DFT results

1. Ni4Au3In2 [C2/m]: MACE-MPA-0 (machine-learned potential) formation energy -0.05 eV/atom
2. Cr5Mn [C2/m]: GAM (remark: doubtful: it includes the strain energy of another functional's geometry) formation energy 0.27 eV/atom
3. Rb2MgFeH6 [P-3m1]: HSE06 formation energy -0.25 eV/atom
4. WGeAs [C2/m]: r2SCAN formation energy -0.01 eV/atom
5. YbPtGe [Pnma]: TM (remark: doubtful: it includes the strain energy of another functional's geometry) formation energy -1.07 eV/atom
6. SrLa2 [I4/mmm]: PBEsol formation energy 0.08 eV/atom
7. Pb2Sn2SeTe3 [C2/m]: LDA (remark: doubtful: it includes the strain energy of another functional's geometry) formation energy -0.34 eV/atom
8. Zr8NO2 [P-3m1]: PBEsol formation energy -1.34 eV/atom
9. Mg4ZnSn3 [P4/mmm]: HSE06 (remark: doubtful: it includes the strain energy of another functional's geometry) formation energy -0.08 eV/atom
10. Hf2Zr2VSe10 [C2/m]: SOGGA (remark: doubtful: it includes the strain energy of another functional's geometry) formation energy -1.14 eV/atom
11. MgBeCdSe3 [Cc]: PBEsol formation energy -0.83 eV/atom
12. RhPt2Cu4Ni [I4/mmm]: r²SCAN+rVV10 formation energy -0.01 eV/atom
13. rhombohedral CaC6: HSE06 (remark: doubtful: it includes the strain energy of another functional's geometry) formation energy -0.06 eV/atom
14. NaBaSrO6At [F-43m]: PBEsol formation energy -1.78 eV/atom
15. Hf3Zr3RuS [P1]: PBEsol+SOC (remark: doubtful: it includes the strain energy of another functional's geometry) formation energy -0.45 eV/atom
16. SrBi2HfSO5 [P1]: SCAN (remark: doubtful: it includes the strain energy of another functional's geometry) formation energy -2.21 eV/atom
17. Sr6InAl [I4/mmm]: LDA (remark: doubtful: it includes the strain energy of another functional's geometry) formation energy -0.14 eV/atom
18. SrNi4P2 [P42/mnm]: LDA (remark: doubtful: it includes the strain energy of another functional's geometry) formation energy -0.65 eV/atom
19. Sc10Bi3Sb5Te2 [Amm2]: r2SCAN formation energy -1.09 eV/atom
20. Y4Cu4O4SeS3 [I4mm]: HSE06 formation energy -2.20 eV/atom
21. PtSbSe [P3m1]: PBEsol formation energy -0.37 eV/atom
22. CsHIF7 [P-1]: PBEsol formation energy -2.00 eV/atom
23. Ca6NiAs2 [P-62m]: PBEsol formation energy -0.64 eV/atom
24. Sc4Pd2AuIn [R-3m]: r2SCAN formation energy -0.81 eV/atom